DFT results

HSE06 gives S on N's site next to a vacancy of N in wurtzite AlN (P63mc) (charge -1, spin 1/2, about C1 symmetry, nucleus: N with 4 Al at 1.86 to 1.97 Å, 4.7 Å from the atom with the most spin) a smallest-magnitude principal value of the ¹⁴N hyperfine tensor of 20.4 MHz, a ¹⁴N HFC principal value Aii (second largest in magnitude) of 20.5 MHz, a ¹⁴N HFC tensor principal value of greatest magnitude of 25.6 MHz and a core polarisation term of the ¹⁴N isotropic HFCC of -1.21 MHz.

r2SCAN+rVV10 gives the reaction Si-O + NH3 → Si-NH2 + H-O of one molecule with one Si-O bond in low-density amorphous SiO2 (at one typical 1.63 Å bond of the attacked SiO4 unit, leaving O shared by 2 Si with a bond angle of 136°, transition-state values) (remark: the glass is a bond-switching model) a Bader effective charge of the Si being attacked of 3.21 e, a Bader charge on the leaving O atom of -1.54 e, an AIM charge on the nitrogen atom from the reactant molecule of -1.50 e and an AIM charge on the hydrogen atom being transferred of 0.56 e.

DD-r2SCAN predicts that Nb_Al in alpha-Al2O3 (total magnetization (μB): 1 for q = +1, 2 for q = 0) (remark: such values missed their lab check) has an Eem for electron capture at q = +1 (vertical, if radiative) of 3.27 eV, an E_opt (vertical), electron photoionization to the conduction band from charge 0 of 5.77 eV, a vertical photoluminescence energy for hole capture at charge 0 of 4.38 eV and a Franck-Condon photoionization energy for hole release from charge +1 of 6.88 eV.

PBEsol on rescaled r2SCAN geometries predicts that a single F atom inserted into amorphous Ta2N (in one cell, at the highest saddle of the easiest endless path, with nearby atoms Ta 2.00, Ta 2.18, N 2.23, Ta 2.39, Ta 2.43 Å away, without zero-point energy) (remark: not checked against measurements; a site's energy may be too low, if the glass itself settled; a most stable site has a host atom moved to another place, and a lower one may have been missed; for H in metallic glasses such barriers are mostly above the measured ones; a learned potential made the glass) has a diffusivity activation energy (Ea) of 2.53 eV.

r2SCAN+rVV10 gives the clean NiAl(110) surface with an adsorbed W_6 cluster (lowest-energy flat-lying configuration) a shortest W-W bond length in the cluster of 2.33 Å, a shortest interatomic distance to Ni in the surface of 2.49 Å, a net atomic charge summed over the cluster, Bader method of -1.58 e, a sum of the Hirshfeld spin moments of the cluster atoms of 0.9 μB and an adhesion energy of the cluster to the support, without cluster relaxation energy (positive = attractive) of 15.98 eV.

HSE06//r2SCAN+rVV10 predicts that the removal of one surface atom as SiF3(g) on clean adatom/rest-atom reconstructed Si(111)-(2×2) after uptake of 5.9 HF/nm² (cell area 1.53 nm²) (remark: not checked against measurements; a rebuilt layer, which a real surface needn't reach; an upper bound) has a ΔE_removal at the most favorable site found, with any ligands drawn from the surface of 3.06 eV.

r²SCAN gives an O atom (bonded to 2 In and 2 Zn at 1.96 to 2.30 Å) in amorphous In-Zn-O with In:Zn = 1:3 (undefected host, quenched structure no. 5) (remark: such values missed their lab check; a learned potential made the glass) a ¹⁷O quadrupole coupling constant (C_Q) of -1.93 MHz and an electric-field-gradient (EFG) asymmetry η of 0.55.

RPBE on rescaled r2SCAN geometries predicts that a suspended (100)-oriented film, 0.46 nm in thickness, of cubic AlNb3 (Pm-3n) (3-layer slab, Al/Nb-terminated on both sides) (remark: functionals differ widely on its moments) has a maximum atomic magnetic moment of 0.35 μB, an algebraically smallest magnetic moment on any atom (largest moment defined as positive) of 0.00 μB and a net total of the atom-resolved magnetic moments (7-atom cell) of 1.42 μB.